First-principles data

Li2InGaO4 in I-4, #82 by HSE06 -> calculated direct band gap 3.939 eV